Computed values

[transition-state theory on ωB97M-V//r2SCAN+rVV10] amorphous Al2O3 with 7.2 OH per nm², reaction O-H* + ZnEt2 → O-ZnEt* + C2H6 (ZnEt2 = diethylzinc) at a full inhibitor layer of (dimethylamino)trimethylsilane (bound by SiMe3(NMe2) + H* → SiC3H9* + C2H7N; 2.7 per nm²), 1.11 nm² cell, gas at 10 Pa (remark: not checked against measurements; one patch of a glass that a learned potential made; the slab has a lower form; with estimated vibrations): log10(net TOF / s⁻¹) at 150 °C, without competing reactions = -0.7, log10(net TOF / s⁻¹) at 250 °C, without competing reactions = -0.7, log10(net TOF / s⁻¹) at 350 °C, without competing reactions = -0.7
[rev-vdW-DF2//r2SCAN+rVV10] pristine Rh(111), reaction Hf(NMe2)4 → C8H23HfN4* + H* (by C-H scission; Hf(NMe2)4 = tetrakis(dimethylamido)hafnium) at a full inhibitor layer of (dimethylamino)trimethylsilane (bound by SiMe3(NMe2) → SiC5H14N* + ½ H2; 2.0 per nm²), less one molecule per cell,, 0.99 nm² cell (remark: not checked against measurements; its electronic state is in doubt; r2SCAN+rVV10's magnetism here may be an artefact): energy of the transition state with respect to the separated reactants = -0.58 eV, activation barrier relative to the adsorbed state = 0.43 eV, inhibitor-induced shift in transition-state energy (inhibited minus uninhibited surface, each at its best site) = 2.27 eV, final-state energy with products adsorbed, relative to reactants at infinite separation = -1.25 eV
[RPBE//r2SCAN+rVV10] pristine Cu(111), reaction Rh(acac)3 → C15H20O6Rh* + H* (by C-H scission; Rh(acac)3 = tris(acetylacetonato)rhodium), 1.48 nm² cell (remark: not checked against measurements): final-state energy with products adsorbed, relative to reactants at infinite separation = 2.55 eV
[transition-state theory on rev-vdW-DF2//r2SCAN+rVV10] amorphous HfO2 with 6.7 OH per nm², carrying the product of Ru(chd)(CO)3 → Ru(chd)(CO)2* + CO, reaction Ru(chd)(CO)2* + H2 → RuH(CO)2(chd·H)* (and then RuC8H10O2 leaves to the gas), 1.19 nm² cell, gas at 10 Pa (remark: not checked against measurements; a higher saddle may lie on the way; a lower path may exist; an upper limit; one patch of a glass that a learned potential made): log10(net TOF / s⁻¹) at 150 °C, without competing reactions = -4.4, log10(net TOF / s⁻¹) at 250 °C, without competing reactions = -2.8, log10(net TOF / s⁻¹) at 350 °C, without competing reactions = -1.7, log10(net TOF / s⁻¹) at 450 °C, without competing reactions = -0.9
[transition-state theory on rev-vdW-DF2//r2SCAN+rVV10] a-MoO3 with 4.1 OH/nm² (Mo native oxide model), reaction Ru(tmm)(CO)3 → Ru(tmm)(CO)2* + CO (Ru(tmm)(CO)3 = tricarbonyl(trimethylenemethane)ruthenium) at a full inhibitor layer of 3-hexyne (bound by hexyne + H* → C6H11*; 2.7 per nm²), less one molecule per cell,, 1.46 nm² cell, gas at 10 Pa (remark: not checked against measurements; an unconfirmed saddle; one patch of a glass that a learned potential made; with estimated vibrations): log10(net TOF / s⁻¹) at 250 °C, without competing reactions = -13.5, log10(net TOF / s⁻¹) at 350 °C, without competing reactions = -11.3
[rev-vdW-DF2//r2SCAN+rVV10] methylated amorphous SiO2 (a model of SiOCH), with 2.8 Si-CH3 and 1.4 OH per nm², reaction C4H7O2* + H2 → nPrCOOH + H* at a full inhibitor layer of butanoic acid (bound by nPrCOOH + OH* → C4H7O2* + H2O; 0.7 per nm²), 1.45 nm² cell (remark: r2SCAN+rVV10 missed its lab check on layers' densities and losses; one patch of a glass that a learned potential made; the slab may have a lower form): activation barrier relative to the adsorbed state = 1.48 eV, energy of the transition state with respect to the separated reactants = 1.37 eV, final-state energy with products adsorbed, relative to reactants at infinite separation = 0.53 eV, reaction energy including product desorption, relative to the separated reactants = 1.07 eV, reaction energy for desorption of the gaseous product = 0.54 eV
[rev-vdW-DF2//r2SCAN+rVV10] disordered RuO2 on Ru(0001) with an OH density of 3.8 nm⁻² (ruthenium native-oxide model), reaction Zr(NMe2)4 → C8H23N4Zr* + H* (by C-H scission; Zr(NMe2)4 = tetrakis(dimethylamido)zirconium), 1.57 nm² cell (remark: r2SCAN+rVV10 missed its lab check on barriers; includes a change of the surface's moments; includes a rearrangement of the surface; its electronic state is in doubt; one patch of a glass that a learned potential made): activation barrier relative to the adsorbed state = 1.55 eV
[transition-state theory on optB88-vdW//r2SCAN+rVV10] bare Pt(111), reaction Hf(NMe2)4 → Hf(NMe2)3* + NMe2* (Hf(NMe2)4 = tetrakis(dimethylamido)hafnium) at a full inhibitor layer of pyridine (bound by pyridine → C5H4N* + ½ H2; 4.2 per nm²), 1.67 nm² cell, gas at 10 Pa (remark: not checked against measurements; from a constrained structure, not a true saddle; the final products' energy is unknown; with estimated vibrations): log10(net TOF / s⁻¹) at 150 °C, without competing reactions = -39.0, log10(net TOF / s⁻¹) at 250 °C, without competing reactions = -33.0, log10(net TOF / s⁻¹) at 350 °C, without competing reactions = -28.9
[transition-state theory on rev-vdW-DF2//r2SCAN+rVV10] pristine TiN(100), reaction [C4H10O3P]* + Mo(CO)6 → [C4H10O3P]Mo(CO)5* + CO at a full inhibitor layer of butylphosphonic acid (bound by BuPO3H2 → PC4H10O3* + ½ H2; 5.6 per nm²), less one molecule per cell,, 1.78 nm² cell, gas at 10 Pa (remark: not checked against measurements; from a constrained structure, not a true saddle; with estimated vibrations): log10 of the reaction probability at 250 °C = -41.5
[rev-vdW-DF2//r2SCAN+rVV10] bare W(110), reaction Hf(NMe2)4 → Hf(NMe2)3* + NMe2* (Hf(NMe2)4 = tetrakis(dimethylamido)hafnium) at a full inhibitor layer of CF3C2H4SH (bound by CF3C2H4SH → C3H4SF3* + ½ H2; 6.1 per nm²), 1.48 nm² cell (remark: not checked against measurements; a surface atom is drawn up, over an unknown barrier; from a constrained structure, not a true saddle): energy of the transition state with respect to the separated reactants = 9.31 eV, activation barrier relative to the adsorbed state = 9.82 eV, inhibitor-induced shift in transition-state energy (inhibited minus uninhibited surface, each at its best site) = 12.31 eV
[HSE06-D3(BJ)//r2SCAN+rVV10] β-Si3N4(0001) with 6.0 Si-H/nm² and 6.0 NH/nm², reaction Si-H* + RuCp2 → Si-Ru(C5H5)* + CpH (RuCp2 = bis(cyclopentadienyl)ruthenium), 1.50 nm² cell (remark: not checked against measurements): final-state energy with products adsorbed, relative to reactants at infinite separation = 1.40 eV, reaction energy including product desorption, relative to the separated reactants = 1.86 eV, reaction energy for desorption of the gaseous product = 0.46 eV
[r2SCAN+rVV10] bare Ru(0001), reaction Ru(tmm)(CO)3 → Ru(tmm)(CO)2* + CO* (Ru(tmm)(CO)3 = tricarbonyl(trimethylenemethane)ruthenium) at a full inhibitor layer of imidazole (bound by imidazole → C3H3N2* + ½ H2; 4.4 per nm²), 1.57 nm² cell (remark: not checked against measurements; the inhibitors move aside, over an unknown barrier): final-state energy with products adsorbed, relative to reactants at infinite separation = -0.42 eV